First-principles data

a Pb5S3Se2(110) slab (space group No. 12) (8.0 Å film) was studied in HSE06, where its E_surf equals 0.3 J/m².
The (10-10) surface of TiPo (space group P63/mmc) (6.4 Å film) was studied in HSE06 (remark: doubtful: it includes the strain energy of another functional's geometry), where its E_surf equals -0.1 J/m².
a BaPtAuBiSb(010) slab (space group No. 11) (7.2 Å film) was studied in SevenNet-l3i5 (machine-learned potential), where its E_surf equals 0.4 J/m².
a CsKNaP(10-10) slab (space group No. 164) (9.0 Å film) was studied in PBEsol, where its E_surf equals 0.3 J/m².